Crystal  Space group  experiment  Method  Result
V5CrGa2  P-4m2  -  r2SCAN  site-resolved magnetic moment (Cr) 2.40 μ_B
TlAg2F6  P21/c  -  r2SCAN  site-resolved magnetic moment (Ag) 0.33 μ_B
Tl2CrV2Se6  C2/m  -  r2SCAN  site-resolved magnetic moment (Cr) 2.91 μ_B; site-resolved magnetic moment (V) 1.72 μ_B
Sc5CoAl4  P4/mmm  -  r2SCAN  site-resolved magnetic moment (Co) 1.47 μ_B
Mn5AuS8  F-43m  -  r2SCAN  site-resolved magnetic moment (Au) -0.16 μ_B
VRh2Cu  P4/mmm  -  r2SCAN  site-resolved magnetic moment (V) 0.48 μ_B; site-resolved magnetic moment (Rh) -0.11 μ_B
Y4Bi2Sb  I-42d  -  r2SCAN+rVV10  site-resolved magnetic moment (Y) 0.34 μ_B; site-resolved magnetic moment (Bi) -0.04 μ_B; site-resolved magnetic moment (Sb) -0.04 μ_B
K2PuTiTe4  P2/m  -  r2SCAN+rVV10  site-resolved magnetic moment (Pu) 4.94 μ_B; site-resolved magnetic moment (Ti) 1.01 μ_B
Co2MnSi  P4/mmm  Co2MnSi (Heusler, Fm-3m): ordered moment = 0.75 μB (for Co), ordered moment = 3.57 μB (for Mn)  r2SCAN  site-resolved magnetic moment (Co) 1.09 μ_B; site-resolved magnetic moment (Mn) 3.09 μ_B; site-resolved magnetic moment (Si) -0.08 μ_B
RbPuBrCl3  C2/m  -  r2SCAN+U  site-resolved magnetic moment (Pu) 4.71 μ_B
Hf2RuAl3  P63/mmc  -  r2SCAN  site-resolved magnetic moment (Hf) 0.13 μ_B
Sr2Ca6P  Fm-3m  -  r2SCAN  site-resolved magnetic moment (Sr) 0.07 μ_B; site-resolved magnetic moment (P) 0.04 μ_B
La4Cd2TlIn  R-3m  -  r2SCAN  site-resolved magnetic moment (Cd) 0.07 μ_B; site-resolved magnetic moment (Tl) -0.05 μ_B; site-resolved magnetic moment (In) -0.06 μ_B
Rb4Pu3HfS8  R-3m  -  r2SCAN+rVV10  site-resolved magnetic moment (Pu) 4.89 μ_B; site-resolved magnetic moment (Hf) 0.09 μ_B
TlAgPuBr5  C2/c  -  r2SCAN+U  site-resolved magnetic moment (Pu) 4.81 μ_B
MnAu2Br6  C2/c  -  r2SCAN+U+rVV10  site-resolved magnetic moment (Mn) 4.25 μ_B; site-resolved magnetic moment (Au) -0.09 μ_B
Cs3Cr2Se4  C2/c  -  r2SCAN+rVV10  site-resolved magnetic moment (Cr) 3.21 μ_B
Rb5As2I2  Cmce  -  r2SCAN+rVV10  site-resolved magnetic moment (As) 0.16 μ_B
NiC6N2H4Br2  Pmc21  -  r2SCAN+rVV10  site-resolved magnetic moment (Ni) 1.52 μ_B
Pb2EuSbO6  R-3  -  r2SCAN  site-resolved magnetic moment (Eu) 5.95 μ_B
CeAg3Cl8  R-3m  -  r2SCAN+rVV10  site-resolved magnetic moment (Ag) 0.15 μ_B
La8Rh2C  C2/m  -  r2SCAN  site-resolved magnetic moment (C) -0.05 μ_B
manganese(IV) selenite (Mn(SeO3)2)  P21/c  -  r2SCAN+U  site-resolved magnetic moment (Mn) 2.62 μ_B
Ni5GaSe8  F-43m  -  r2SCAN  site-resolved magnetic moment (Ga) 0.04 μ_B
CsK4Cu3F12  Im-3  -  r2SCAN  site-resolved magnetic moment (Cu) 0.51 μ_B; site-resolved magnetic moment (F) 0.04 μ_B
Fe3Pt4Ga  Pmmm  -  r2SCAN  site-resolved magnetic moment (Ga) -0.05 μ_B
RhPd8Au2  C2/m  -  r2SCAN  site-resolved magnetic moment (Rh) 1.32 μ_B; site-resolved magnetic moment (Au) 0.09 μ_B
Y7RuI12  R-3  -  r2SCAN+rVV10  site-resolved magnetic moment (Ru) -0.10 μ_B
Y2MgCo  P4/mmm  -  r2SCAN  site-resolved magnetic moment (Y) -0.12 μ_B; site-resolved magnetic moment (Mg) 0.07 μ_B; site-resolved magnetic moment (Co) 1.58 μ_B
GdCr2Al20  Fd-3m  -  r2SCAN  site-resolved magnetic moment (Gd) 7.09 μ_B; site-resolved magnetic moment (Cr) 1.74 μ_B
V2Ni6Ru  C2/m  -  r2SCAN  site-resolved magnetic moment (V) -0.21 μ_B; site-resolved magnetic moment (Ru) 0.36 μ_B
Co2Ge3  C2/c  -  r2SCAN  site-resolved magnetic moment (Co) 0.09 μ_B